{"formula": "clean TiN(100) surface", "case": "reaction [C5H7O2]* + Mo(cht)(CO)3 → [C5H7O2]Mo(cht)(CO)2* + CO (Mo(cht)(CO)3 = tricarbonyl(cycloheptatriene)molybdenum) at a full inhibitor layer of acetylacetone (enol) (bound by Hacac → C5H7O2* + ½ H2; 3.4 per nm²), less one molecule per cell,, 1.78 nm² cell, gas at 10 Pa", "xc": "transition-state theory on rev-vdW-DF2//r2SCAN+rVV10", "remark": "not checked against measurements; a spectator ligand has slipped on or left its metal; with estimated vibrations", "lg(k/s⁻¹) for the reaction starting from the adsorbed state, 250 °C": -3.5}
{"formula": "dehydrated surface of amorphous SiO2 bearing strained, exposed Si centers and 1.4 free OH groups per square nanometer", "case": "reaction [C6H5N]H* + Hf(NMe2)4 → [C6H5N]Hf(NMe2)3* + HNMe2 (Hf(NMe2)4 = tetrakis(dimethylamido)hafnium) at a full inhibitor layer of aniline (bound by aniline → C6H6N* + H*; 1.4 per nm²), 1.45 nm² cell, gas at 10 Pa", "xc": "transition-state theory on r2SCAN+rVV10", "remark": "not checked against measurements; a higher saddle may lie on the way; an unconfirmed saddle; one patch of a glass that a learned potential made; the slab has a lower form; with estimated vibrations", "lg(r_net / s⁻¹) per site, competing pathways excluded, T = 150 °C": -5.4, "lg(r_net / s⁻¹) per site, competing pathways excluded, T = 250 °C": -3.0, "lg(r_net / s⁻¹) per site, competing pathways excluded, T = 350 °C": -3.3}
{"formula": "bare amorphous HfO2", "case": "bis(ethylbenzene)molybdenum adsorbed, 1.19 nm² cell", "xc": "r2SCAN+rVV10", "remark": "crowded by its periodic images; one patch of a glass that a learned potential made", "adsorption energy for molecular (undissociated) adsorption, negative if favorable [eV]": -1.61}
{"formula": "bare amorphous Al2O3", "case": "tricarbonyl(trimethylenemethane)ruthenium adsorbed on a full inhibitor layer of aniline (bound by aniline → C6H6N* + H*; 2.7 per nm²), less one molecule per cell,, 1.11 nm² cell", "xc": "transition-state theory on rev-vdW-DF2//r2SCAN+rVV10", "remark": "not checked against measurements; one patch of a glass that a learned potential made; with estimated vibrations", "Arrhenius E_des for intact molecular desorption at 250 °C [eV]": 0.74, "log10 of the molecular desorption rate constant in s⁻¹ at 150 °C": 8.7, "log10 of the molecular desorption rate constant in s⁻¹ at 250 °C": 10.4, "log10 of the molecular desorption rate constant in s⁻¹ at 350 °C": 11.6}